Simulation summary

Within DFT-r2SCAN, Y2Ag2In in P4/mbm is found to have an imaginary part of the interband dielectric function at 0.5 eV of 46, an imaginary part of the interband dielectric function at 0.75 eV of 30, an imaginary part of the interband dielectric function at 1 eV of 31, an imaginary part of the interband dielectric function at 1.25 eV of 25, an imaginary part of the interband dielectric function at 1.5 eV of 16 and an imaginary part of the interband dielectric function at 2 eV of 14. Within DFT-r2SCAN, Ti2Pd5Pt5 in C2/m is found to have an imaginary part of the interband dielectric function at 0.5 eV of 84, an imaginary part of the interband dielectric function at 0.75 eV of 66, an imaginary part of the interband dielectric function at 1 eV of 57, an imaginary part of the interband dielectric function at 1.25 eV of 47, an imaginary part of the interband dielectric function at 1.5 eV of 45 and an imaginary part of the interband dielectric function at 2 eV of 38. As1 Pd1 Zr4 in P4/mcc was studied in DFT-r2SCAN, where its imaginary part of the interband dielectric function at 3 eV equals 12 and its imaginary part of the interband dielectric function at 5 eV equals 9.1. Within DFT-r2SCAN, Ge1 Pt1 V2 in P4/mmm is found to have an imaginary part of the interband dielectric function at 3 eV of 15 and an imaginary part of the interband dielectric function at 5 eV of 13. Within DFT-r2SCAN, Lu2 Ni3 Si5 in Ibam is found to have an imaginary part of the interband dielectric function at 0.5 eV of 60, an imaginary part of the interband dielectric function at 0.75 eV of 46, an imaginary part of the interband dielectric function at 1 eV of 36, an imaginary part of the interband dielectric function at 1.25 eV of 27, an imaginary part of the interband dielectric function at 1.5 eV of 21 and an imaginary part of the interband dielectric function at 2 eV of 17. Within DFT-r2SCAN, B1 Ni2 Sc1 in P6₂22 is found to have an imaginary part of the interband dielectric function at 0.5 eV of 65, an imaginary part of the interband dielectric function at 0.75 eV of 57, an imaginary part of the interband dielectric function at 1 eV of 29, an imaginary part of the interband dielectric function at 1.25 eV of 26, an imaginary part of the interband dielectric function at 1.5 eV of 30 and an imaginary part of the interband dielectric function at 2 eV of 20. Within r²SCAN+rVV10, K3Ag2PdCl9 in P-3m1 is found to have an imaginary part of the interband dielectric function at 3 eV of 0.87 and an imaginary part of the interband dielectric function at 5 eV of 0.48. Within DFT-r2SCAN, Ge1 Pd1 Si2 Sr1 in I4mm is found to have an imaginary part of the interband dielectric function at 3 eV of 18 and an imaginary part of the interband dielectric function at 5 eV of 6.9. Al1 Cu2 Ga2 in Pmmn was studied in DFT-r2SCAN, where its imaginary part of the interband dielectric function at 3 eV equals 17 and its imaginary part of the interband dielectric function at 5 eV equals 5.7. Te1 Ti5 in P6̄2m was studied in DFT-r2SCAN, where its imaginary part of the interband dielectric function at 3 eV equals 19 and its imaginary part of the interband dielectric function at 5 eV equals 6.2. Within DFT-r2SCAN, BaMgNiGa2 in P4/mmm is found to have an imaginary part of the interband dielectric function at 3 eV of 14 and an imaginary part of the interband dielectric function at 5 eV of 5.2. Within DFT-r2SCAN, Ag1 Au1 Sc2 in P4/mmm is found to have an imaginary part of the interband dielectric function at 3 eV of 7.7 and an imaginary part of the interband dielectric function at 5 eV of 6.4. Within DFT-r2SCAN, Ag1 Hf8 Zn3 in P4/mmm is found to have an imaginary part of the interband dielectric function at 3 eV of 19 and an imaginary part of the interband dielectric function at 5 eV of 7.9. Y2Au4In3 in P-3m1 was studied in DFT-r2SCAN, where its imaginary part of the interband dielectric function at 0.5 eV equals 99, its imaginary part of the interband dielectric function at 0.75 eV equals 77, its imaginary part of the interband dielectric function at 1 eV equals 61, its imaginary part of the interband dielectric function at 1.25 eV equals 54, its imaginary part of the interband dielectric function at 1.5 eV equals 35 and its imaginary part of the interband dielectric function at 2 eV equals 17. Bi2 Pd8 Se1 in Immm was studied in DFT-r2SCAN, where its imaginary part of the interband dielectric function at 0.5 eV equals 66, its imaginary part of the interband dielectric function at 0.75 eV equals 44, its imaginary part of the interband dielectric function at 1 eV equals 36, its imaginary part of the interband dielectric function at 1.25 eV equals 29, its imaginary part of the interband dielectric function at 1.5 eV equals 24 and its imaginary part of the interband dielectric function at 2 eV equals 18. Within DFT-r2SCAN, Ca2 Sr1 Zn6 in P6/mmm is found to have an imaginary part of the interband dielectric function at 3 eV of 3.9 and an imaginary part of the interband dielectric function at 5 eV of 4.4. Within DFT-r2SCAN, Mo1 Si2 in Pnma is found to have an imaginary part of the interband dielectric function at 3 eV of 19 and an imaginary part of the interband dielectric function at 5 eV of 21. In1 La1 Pd1 in P6̄2m was studied in DFT-r2SCAN, where its imaginary part of the interband dielectric function at 3 eV equals 12 and its imaginary part of the interband dielectric function at 5 eV equals 7.3. Within DFT-r2SCAN, Al4 Eu1 Ir1 Si2 in P4/mmm is found to have an imaginary part of the interband dielectric function at 3 eV of 16 and an imaginary part of the interband dielectric function at 5 eV of 9.6. Within DFT-r2SCAN, Fe4 Hf1 In1 in F4̄3m is found to have an imaginary part of the interband dielectric function at 3 eV of 16 and an imaginary part of the interband dielectric function at 5 eV of 8.7. Within DFT-r2SCAN, Al9 Ir2 Sr1 in P6/mmm is found to have an imaginary part of the interband dielectric function at 3 eV of 21 and an imaginary part of the interband dielectric function at 5 eV of 6.6. Within DFT-r2SCAN, Ag4 Ca3 Ga4 in Immm is found to have an imaginary part of the interband dielectric function at 3 eV of 5.0 and an imaginary part of the interband dielectric function at 5 eV of 5.3. B2 C1 La1 in Pbam was studied in DFT-r2SCAN, where its imaginary part of the interband dielectric function at 3 eV equals 8.2 and its imaginary part of the interband dielectric function at 5 eV equals 7.1. Within DFT-r2SCAN, Cu2 Ge2 Li3 in R3̄m is found to have an imaginary part of the interband dielectric function at 0.5 eV of 53, an imaginary part of the interband dielectric function at 0.75 eV of 38, an imaginary part of the interband dielectric function at 1 eV of 28, an imaginary part of the interband dielectric function at 1.25 eV of 18, an imaginary part of the interband dielectric function at 1.5 eV of 11 and an imaginary part of the interband dielectric function at 2 eV of 7.4. Within DFT-r2SCAN, La3 Si5 in Cmcm is found to have an imaginary part of the interband dielectric function at 3 eV of 16 and an imaginary part of the interband dielectric function at 5 eV of 10. Br1 I2 Ru1 in Amm2 was studied in r²SCAN+rVV10, where its imaginary part of the interband dielectric function at 0.5 eV equals 3.1, its imaginary part of the interband dielectric function at 0.75 eV equals 2.8, its imaginary part of the interband dielectric function at 1 eV equals 1.1, its imaginary part of the interband dielectric function at 1.25 eV equals 1.6, its imaginary part of the interband dielectric function at 1.5 eV equals 3.5 and its imaginary part of the interband dielectric function at 2 eV equals 5.2. Within DFT-r2SCAN, Cu1 La1 Ni1 in C2/m is found to have an imaginary part of the interband dielectric function at 0.5 eV of 74, an imaginary part of the interband dielectric function at 0.75 eV of 49, an imaginary part of the interband dielectric function at 1 eV of 31, an imaginary part of the interband dielectric function at 1.25 eV of 28, an imaginary part of the interband dielectric function at 1.5 eV of 23 and an imaginary part of the interband dielectric function at 2 eV of 20. Within r²SCAN+rVV10, Ga1 Sc1 Te2 in R3̄m is found to have an imaginary part of the interband dielectric function at 3 eV of 18 and an imaginary part of the interband dielectric function at 5 eV of 12. Within r²SCAN+rVV10, Pt1 Ta2 Te6 in C2/m is found to have an imaginary part of the interband dielectric function at 0.5 eV of 39, an imaginary part of the interband dielectric function at 0.75 eV of 20, an imaginary part of the interband dielectric function at 1 eV of 14, an imaginary part of the interband dielectric function at 1.25 eV of 12, an imaginary part of the interband dielectric function at 1.5 eV of 12 and an imaginary part of the interband dielectric function at 2 eV of 9.9. Within r²SCAN+rVV10, Te2 Ti1 in R3̄m is found to have an imaginary part of the interband dielectric function at 0.5 eV of 6.4, an imaginary part of the interband dielectric function at 0.75 eV of 22, an imaginary part of the interband dielectric function at 1 eV of 36, an imaginary part of the interband dielectric function at 1.25 eV of 13, an imaginary part of the interband dielectric function at 1.5 eV of 7.5 and an imaginary part of the interband dielectric function at 2 eV of 4.9. Sr2YZn4Si4 in Immm was studied in DFT-r2SCAN, where its imaginary part of the interband dielectric function at 3 eV equals 18 and its imaginary part of the interband dielectric function at 5 eV equals 8.3. Within DFT-r2SCAN, Cu3 Ni1 in I4/mmm is found to have an imaginary part of the interband dielectric function at 3 eV of 9.9 and an imaginary part of the interband dielectric function at 5 eV of 5.4.